With r2SCAN, we obtain for cubic TaNbCrFe [F$\bar{4}$3m] an ε$_{2}$ at 0.5 eV excluding the intraband (Drude) term of 63, an ε$_{2}$ at 0.75 eV excluding the intraband (Drude) term of 60, an ε$_{2}$ at 1 eV excluding the intraband (Drude) term of 53, an ε$_{2}$ at 1.25 eV excluding the intraband (Drude) term of 37, an ε$_{2}$ at 1.5 eV excluding the intraband (Drude) term of 37 and an ε$_{2}$ at 2 eV excluding the intraband (Drude) term of 44. With r2SCAN, we obtain for hexagonal LaAu$_{3}$Al [P6$_{3}$/mmc] an ε$_{2}$ at 0.5 eV excluding the intraband (Drude) term of 82, an ε$_{2}$ at 0.75 eV excluding the intraband (Drude) term of 55, an ε$_{2}$ at 1 eV excluding the intraband (Drude) term of 34, an ε$_{2}$ at 1.25 eV excluding the intraband (Drude) term of 23, an ε$_{2}$ at 1.5 eV excluding the intraband (Drude) term of 20 and an ε$_{2}$ at 2 eV excluding the intraband (Drude) term of 16.